Computed values

| Formula | System | Functional | Remark | Shortest nonbonded distance from adsorbate O to surface Au [Å] |
|---|---|---|---|---|
| acetylacetone (enol) adsorbed on bare Au(111) | coverage 0.86 per nm², intact | r2SCAN+rVV10 | the real surface's reconstruction is left out | 2.94 |